DFT results

Q: What does r²SCAN give for Rh(In) in ordered In0.25Al0.75P (P-43m, #215) (chemically ordered alloy) (remark: this charge state isn't settled)?
A: The distance from the Rh atom to its nearest neighbour, P (charge 0) is 2.34 Å and the displacement of the Rh atom from the lattice site (charge 0) is 0.01 Å.